compound	case	theory	remark	result
amorphous oxide of In and Ga in the atomic ratio 1:2	O atom (neighbours Ga at 1.88 Å (which has 4 O), Ga at 2.01 Å (5 O), In at 2.16 Å (5 O), In at 2.45 Å (5 O); 1.63 Å from the defect) at an O vacancy (charge +2; the missing O was bonded to 2 In and 1 Ga; nearest metals In at 2.1 Å, Ga at 2.2 Å, In at 2.5 Å, In at 2.9 Å and In at 3.1 Å)	HSE06 on r²SCAN geometries	such values missed their lab check; a learned potential made the glass; includes a lasting rearrangement of the glass	¹⁷O NMR quadrupolar coupling parameter C_Q 2.99 MHz; asymmetry parameter of the nuclear quadrupole interaction 0.25
a-InGaZnO (In:Ga:Zn = 2:1:3)	O atom (bonded to 2 In and 1 Zn; 3.79 Å from the defect) at two interstitial H from a split H2 (charge 0; as one H on metal and a hydroxyl; the metals nearest to either H are Zn at 1.7 Å, Zn at 1.8 Å, Zn at 2.2 Å, In at 2.6 Å and In at 2.8 Å)	HSE06 on r²SCAN geometries	such values missed their lab check; a learned potential made the glass; the sign means little, as η is near 1	¹⁷O NMR quadrupolar coupling parameter C_Q 4.95 MHz
amorphous oxide of Ga and Zn in the atomic ratio 5:1	O atom (neighbours Ga at 1.83 Å (which has 4 O), Ga at 1.87 Å (5 O), Ga at 1.93 Å (5 O); 2.48 Å from the defect) at an O vacancy holding two H (charge 0; as two H on metals; the missing O was bonded to 3 Ga; nearest metals Ga at 1.9 Å, Ga at 2.1 Å, Ga at 2.6 Å, Ga at 3.0 Å and Ga at 3.4 Å)	HSE06 on r²SCAN geometries	such values missed their lab check; a learned potential made the glass	¹⁷O NMR quadrupolar coupling parameter C_Q 5.92 MHz; asymmetry parameter of the nuclear quadrupole interaction 0.29
a-InGaZnO (In:Ga:Zn = 1:4:1)	O atom (bonded to 3 Ga; 2.91 Å from the defect) at an O vacancy holding one H (charge +1; as H on metal; the missing O was bonded to 1 In, 2 Ga and 1 Zn; nearest metals Ga at 1.8 Å, Zn at 2.1 Å, Ga at 2.3 Å, In at 2.4 Å and Ga at 3.5 Å)	LAK on r²SCAN geometries	such values missed their lab check; a learned potential made the glass	¹⁷O NMR quadrupolar coupling parameter C_Q 6.10 MHz
amorphous oxide of Ga and Zn in the atomic ratio 1:1	O atom (bonded to 1 Ga and 3 Zn; 3.32 Å from the defect) at an O vacancy (charge 0; the missing O was bonded to 1 Ga and 2 Zn; nearest metals Zn at 1.4 Å, Ga at 1.7 Å, Zn at 1.9 Å, Ga at 3.1 Å and Ga at 3.4 Å)	LAK on r²SCAN geometries	such values missed their lab check; a learned potential made the glass; the sign means little, as η is near 1	¹⁷O NMR quadrupolar coupling parameter C_Q -2.15 MHz
a-InGaZnO (In:Ga:Zn = 3:1:1)	O atom (bonded to 3 In and 1 Zn; 2.99 Å from the defect) at interstitial H (charge -1; as a hydroxyl; nearest metals Zn at 2.4 Å, Zn at 2.7 Å, In at 2.7 Å, In at 2.9 Å and In at 2.9 Å)	LAK on r²SCAN geometries	such values missed their lab check; a learned potential made the glass; metals trap two of the electrons, and in HSE06 such forms are almost never as stable as charge +1; includes a lasting rearrangement of the glass	¹⁷O NMR quadrupolar coupling parameter C_Q 2.27 MHz
amorphous oxide of Ga and Zn in the atomic ratio 1:5	O atom (bonded to 4 Zn; 2.90 Å from the defect) at an O vacancy holding one H (charge -1; as H on metal; the missing O was bonded to 1 Ga and 3 Zn; nearest metals Ga at 1.7 Å, Zn at 1.8 Å, Zn at 2.3 Å, Zn at 2.6 Å and Zn at 3.1 Å)	LAK on r²SCAN geometries	such values missed their lab check; a learned potential made the glass; it may ionize in a larger cell; metals trap two of the electrons, and in HSE06 such forms are almost never as stable as charge +1	¹⁷O NMR quadrupolar coupling parameter C_Q -1.71 MHz
amorphous In-Ga-Zn oxide (In:Ga:Zn = 1:1:2)	O atom (bonded to 1 In, 1 Ga and 2 Zn; 2.59 Å from the defect) at interstitial H (charge -1; as a hydroxyl; nearest metals Zn at 2.2 Å, In at 2.4 Å, Zn at 2.4 Å, Zn at 2.7 Å and Zn at 3.0 Å)	LAK on r²SCAN geometries	such values missed their lab check; a learned potential made the glass; it may ionize in a larger cell; metals trap two of the electrons, and in HSE06 such forms are almost never as stable as charge +1	¹⁷O NMR quadrupolar coupling parameter C_Q 3.58 MHz
amorphous In-Ga-Zn oxide (In:Ga:Zn = 1:3:6)	O atom (bonded to 1 In, 1 Ga and 1 Zn at 1.82 to 2.08 Å), defect-free, quenched sample 7	DFT-r2SCAN	such values missed their lab check; a learned potential made the glass	¹⁷O NMR quadrupolar coupling parameter C_Q 5.01 MHz; asymmetry parameter of the nuclear quadrupole interaction 0.14
amorphous Ga-Zn oxide (Ga:Zn = 1:2)	O atom (bonded to 4 Zn; 3.58 Å from the defect) at interstitial H (charge -1; as a hydroxyl; nearest metals Zn at 2.5 Å, Ga at 2.5 Å, Zn at 2.6 Å, Zn at 2.7 Å and Zn at 3.0 Å)	DFT-r2SCAN	such values missed their lab check; a learned potential made the glass; metals trap two of the electrons, and in HSE06 such forms are almost never as stable as charge +1; includes a lasting rearrangement of the glass	¹⁷O NMR quadrupolar coupling parameter C_Q -2.45 MHz; asymmetry parameter of the nuclear quadrupole interaction 0.14
a-InGaZnO (In:Ga:Zn = 2:3:1)	O atom (bonded to 1 In and 2 Ga; 3.28 Å from the defect) at interstitial H (charge +1; as a hydroxyl; nearest metals Zn at 2.5 Å, Ga at 2.6 Å, In at 2.6 Å, In at 2.7 Å and In at 2.7 Å)	LAK on r²SCAN geometries	such values missed their lab check; a learned potential made the glass; the sign means little, as η is near 1	¹⁷O NMR quadrupolar coupling parameter C_Q -5.13 MHz
amorphous In-Ga-Zn oxide (In:Ga:Zn = 2:1:2)	O atom (bonded to 1 In and 2 Zn; 3.79 Å from the defect) at an O vacancy with one H 3.5 Å away (charge -1; as H on metal; the missing O was bonded to 1 In, 1 Ga and 1 Zn; the metals nearest to the vacant site are Zn at 1.7 Å, In at 1.9 Å, In at 2.4 Å, Zn at 3.3 Å and In at 3.4 Å)	DFT-r2SCAN	such values missed their lab check; a learned potential made the glass; it may ionize in a larger cell; metals trap two of the electrons, and in HSE06 such forms are almost never as stable as charge +1	¹⁷O NMR quadrupolar coupling parameter C_Q 6.02 MHz; asymmetry parameter of the nuclear quadrupole interaction 0.34
amorphous oxide of In and Zn in the atomic ratio 1:1	O atom (bonded to 2 In and 2 Zn at 2.00 to 2.21 Å), defect-free, quenched sample 5	DFT-r2SCAN	such values missed their lab check; a learned potential made the glass	¹⁷O NMR quadrupolar coupling parameter C_Q 1.26 MHz; asymmetry parameter of the nuclear quadrupole interaction 0.35
amorphous oxide of In and Zn in the atomic ratio 2:1	O atom (bonded to 2 In and 1 Zn; to 1 In and 2 Zn without the defect; 3.00 Å from the defect) at interstitial H (charge -1; as H on metal; nearest metals Zn at 1.6 Å, Zn at 1.7 Å, In at 2.9 Å, In at 3.3 Å and Zn at 3.6 Å)	HSE06 on r²SCAN geometries	such values missed their lab check; a learned potential made the glass; usually not the lowest form at this charge; includes a lasting rearrangement of the glass	¹⁷O NMR quadrupolar coupling parameter C_Q 6.43 MHz
a-InGaZnO (In:Ga:Zn = 3:2:1)	O atom (bonded to 2 In, 1 Ga and 1 Zn; 3.89 Å from the defect) at an O vacancy (charge +2; the missing O was bonded to 2 In, 1 Ga and 1 Zn; nearest metals Ga at 2.0 Å, In at 2.1 Å, Zn at 2.2 Å, In at 2.2 Å and In at 3.4 Å)	HSE06 on r²SCAN geometries	such values missed their lab check; a learned potential made the glass	¹⁷O NMR quadrupolar coupling parameter C_Q -3.17 MHz
amorphous oxide of In and Ga in the atomic ratio 2:1	O atom (bonded to 3 In and 1 Ga; 3.25 Å from the defect) at an O vacancy (charge +2; the missing O was bonded to 3 In; nearest metals In at 1.8 Å, In at 2.1 Å, In at 2.5 Å, In at 3.3 Å and Ga at 3.3 Å)	HSE06 on r²SCAN geometries	such values missed their lab check; a learned potential made the glass; includes a lasting rearrangement of the glass	¹⁷O NMR quadrupolar coupling parameter C_Q -1.84 MHz
Ga₂O₃ in the amorphous state	O atom (bonded to 4 Ga at 1.91 to 2.11 Å), defect-free, quenched sample 7	HSE06 on r²SCAN geometries	such values missed their lab check; a learned potential made the glass	¹⁷O NMR quadrupolar coupling parameter C_Q 2.24 MHz
amorphous oxide of In and Zn in the atomic ratio 5:1	O atom (bonded to 3 In and 1 Zn; 2.65 Å from the defect) at an O vacancy with one H 2.8 Å away (charge -1; as H on metal; the missing O was bonded to 2 In and 1 Zn; the metals nearest to the vacant site are In at 1.8 Å, Zn at 1.9 Å, In at 2.5 Å, Zn at 2.7 Å and In at 3.6 Å)	DFT-r2SCAN	such values missed their lab check; a learned potential made the glass; it may ionize in a larger cell; metals trap two of the electrons, and in HSE06 such forms are almost never as stable as charge +1	¹⁷O NMR quadrupolar coupling parameter C_Q 1.38 MHz; asymmetry parameter of the nuclear quadrupole interaction 0.28
amorphous oxide of Ga and Zn in the atomic ratio 2:1	O atom (of a hydroxyl; neighbours Ga at 1.92 Å (which has 4 O), Zn at 2.04 Å (4 O), Zn at 2.43 Å (5 O); H at 0.992 Å; 0.99 Å from the defect) at interstitial H (charge -1; as a hydroxyl; nearest metals Zn at 2.3 Å, Ga at 2.4 Å, Ga at 2.5 Å, Ga at 2.7 Å and Ga at 2.8 Å)	LAK on r²SCAN geometries	such values missed their lab check; a learned potential made the glass; metals trap two of the electrons; includes a lasting rearrangement of the glass	¹⁷O NMR quadrupolar coupling parameter C_Q 5.81 MHz; asymmetry parameter of the nuclear quadrupole interaction 0.52
a-InGaZnO (In:Ga:Zn = 1:2:1)	O atom (bonded to 1 In, 1 Ga and 1 Zn; 3.27 Å from the defect) at an O vacancy (charge 0; the missing O was bonded to 2 In and 1 Ga; nearest metals Zn at 1.5 Å, Ga at 1.8 Å, In at 2.2 Å, In at 2.4 Å and In at 3.7 Å)	DFT-r2SCAN	such values missed their lab check; a learned potential made the glass	¹⁷O NMR quadrupolar coupling parameter C_Q 5.25 MHz; asymmetry parameter of the nuclear quadrupole interaction 0.63
a-InGaZnO (In:Ga:Zn = 10:1:1)	O atom (bonded to 3 In and 1 Zn; 3.65 Å from the defect) at an O vacancy holding two H (charge +2; as one H on metal and a hydroxyl; the missing O was bonded to 2 In and 1 Ga; nearest metals Ga at 1.8 Å, In at 2.0 Å, In at 2.3 Å, In at 3.2 Å and In at 3.5 Å)	LAK on r²SCAN geometries	such values missed their lab check; a learned potential made the glass	¹⁷O NMR quadrupolar coupling parameter C_Q -3.01 MHz
amorphous oxide of In and Ga in the atomic ratio 1:5	O atom (bonded to 1 In and 2 Ga; 3.62 Å from the defect) at interstitial H (charge -1; as H on metal; nearest metals In at 1.8 Å, In at 2.0 Å, Ga at 2.8 Å, Ga at 2.8 Å and In at 3.2 Å)	DFT-r2SCAN	such values missed their lab check; a learned potential made the glass; usually not the lowest form at this charge; includes a lasting rearrangement of the glass	¹⁷O NMR quadrupolar coupling parameter C_Q 5.25 MHz; asymmetry parameter of the nuclear quadrupole interaction 0.43
a-InGaZnO (In:Ga:Zn = 4:1:1)	O atom (bonded to 3 In and 1 Ga; 3.28 Å from the defect) at an O vacancy (charge +2; the missing O was bonded to 2 In and 1 Ga; nearest metals In at 2.3 Å, Ga at 2.6 Å, In at 2.8 Å, Zn at 3.0 Å and In at 3.8 Å)	LAK on r²SCAN geometries	such values missed their lab check; a learned potential made the glass	¹⁷O NMR quadrupolar coupling parameter C_Q 2.83 MHz
amorphous oxide of In and Zn in the atomic ratio 1:5	O atom (bonded to 4 Zn at 1.91 to 2.26 Å), defect-free, quenched sample 5	HSE06 on r²SCAN geometries	such values missed their lab check; a learned potential made the glass	¹⁷O NMR quadrupolar coupling parameter C_Q -2.12 MHz
amorphous oxide of In and Ga in the atomic ratio 1:1	O atom (bonded to 1 In and 2 Ga; 2.88 Å from the defect) at interstitial H (charge -1; as a hydroxyl; nearest metals In at 2.5 Å, In at 2.5 Å, In at 2.6 Å, In at 2.8 Å and Ga at 3.0 Å)	HSE06 on r²SCAN geometries	such values missed their lab check; a learned potential made the glass; metals trap two of the electrons, and in HSE06 such forms are almost never as stable as charge +1; includes a lasting rearrangement of the glass	¹⁷O NMR quadrupolar coupling parameter C_Q 4.84 MHz